Computed values

Nb4W2Si3Ge (Immm) / r²SCAN+SOC / DOS within ~0.4 eV of EF: 0.553 states/eV per atom